Calculated properties

Task: estimate the r2SCAN+rVV10 result for Ca2AgAuSb2 (No. 6).
Answer: calculated electronic band gap E_g with SOC included 0.00 eV